DFT results

When an O-vacancy–2H complex near the interface of an orthorhombic Hf₀.₅Zr₀.₅O₂(100) layer on amorphous Al₂O₃ (at a depth of 0.0 Å in amorphous Al₂O₃ from interface 1) is calculated with r2SCAN meta-GGA (remark: one site in one model; the same calculation in HSE06 missed its lab check), the transition level above valence band of orthorhombic Hf0.5Zr0.5O2 (+2/0) is 3.22 eV.
When an O vacancy with 2 N in place of 2 O beside it near the interface of orthorhombic Hf0.5Zr0.5O2(100) on amorphous SiO2 (in o-Hf₀.₅Zr₀.₅O₂, 0.3 Å away from interface 1) is calculated with HISS (remark: one site in one model; a metastable level in HSE06; includes a wider rearrangement of the stack; the same calculation in HSE06 missed its lab check), the transition level above valence band of orthorhombic Hf0.5Zr0.5O2 (+3/+2) is 2.50 eV.